r2SCAN+rVV10 gives NaBaP (space group P-62m) a minimum optical phonon frequency at q = 0 of 70 cm-1, a top of the phonon spectrum at Γ with the LO–TO correction applied of 263 cm-1 and a mean polar phonon frequency of 159 cm-1.

r2SCAN+rVV10 gives KLiBe2F6 (space group I4) a minimum optical phonon frequency at q = 0 of 39 cm-1 and a top of the phonon spectrum at Γ with the LO–TO correction applied of 990 cm-1.

r2SCAN+rVV10 gives Rb2At6IBr (space group P1) a minimum optical phonon frequency at q = 0 of 17 cm-1 and a top of the phonon spectrum at Γ with the LO–TO correction applied of 136 cm-1.

r2SCAN+rVV10 gives Pb3(CN2)S2 (space group Cmc21) a minimum optical phonon frequency at q = 0 of 19 cm-1 and a top of the phonon spectrum at Γ with the LO–TO correction applied of 2038 cm-1.

r2SCAN+rVV10 predicts that AlPO4 (space group Cc) has a minimum optical phonon frequency at q = 0 of 27 cm-1 and a top of the phonon spectrum at Γ with the LO–TO correction applied of 1244 cm-1.

r2SCAN+rVV10 gives NaSb(PO4)2 (space group C2/m) a minimum optical phonon frequency at q = 0 of 71 cm-1 and a top of the phonon spectrum at Γ with the LO–TO correction applied of 1319 cm-1.

r2SCAN+rVV10 predicts that La2GeI2 (space group P-3m1) has a minimum optical phonon frequency at q = 0 of 54 cm-1, a top of the phonon spectrum at Γ with the LO–TO correction applied of 194 cm-1 and a mean polar phonon frequency of 100 cm-1.

GGA-PBEsol predicts that TiTaH3 (space group Pmm2) has a minimum optical phonon frequency at q = 0 of 195 cm-1, a frequency of the highest optical mode at q = 0 neglecting LO–TO splitting of 1541 cm-1 and a frequency of H vibrating in phase with its periodic images of 1304 cm-1.

r2SCAN+rVV10 predicts that RbBiCl2F2 (space group Cmcm) has a minimum optical phonon frequency at q = 0 of 20 cm-1 and a top of the phonon spectrum at Γ with the LO–TO correction applied of 455 cm-1.

r2SCAN+rVV10 predicts that MgAl2Te4 (space group I-42m) has a minimum optical phonon frequency at q = 0 of 64 cm-1 and a top of the phonon spectrum at Γ with the LO–TO correction applied of 372 cm-1.

r2SCAN+rVV10 predicts that HgAlS2 (space group P21/c) has a minimum optical phonon frequency at q = 0 of 33 cm-1 and a top of the phonon spectrum at Γ with the LO–TO correction applied of 511 cm-1.

r2SCAN+rVV10 predicts that AgAsS2 (space group C2/c) has a minimum optical phonon frequency at q = 0 of 25 cm-1 and a top of the phonon spectrum at Γ with the LO–TO correction applied of 370 cm-1.

r2SCAN+rVV10 gives SnGeTe2 (space group Cm) a minimum optical phonon frequency at q = 0 of 67 cm-1 and a top of the phonon spectrum at Γ with the LO–TO correction applied of 159 cm-1.

r2SCAN+rVV10 gives LiGeBr3 (space group R-3) a minimum optical phonon frequency at q = 0 of 50 cm-1, a top of the phonon spectrum at Γ with the LO–TO correction applied of 290 cm-1 and a mean polar phonon frequency of 115 cm-1.

r2SCAN+rVV10 predicts that AgCuSb2S4 (space group Pmn21) has a minimum optical phonon frequency at q = 0 of 21 cm-1, a top of the phonon spectrum at Γ with the LO–TO correction applied of 350 cm-1, a lowest polar transverse optical phonon frequency ωTO of 37 cm-1 and a static birefringence of 2.66.

r2SCAN+rVV10 gives Cs2BeSiS4 (space group C2) a minimum optical phonon frequency at q = 0 of 47 cm-1 and a top of the phonon spectrum at Γ with the LO–TO correction applied of 605 cm-1.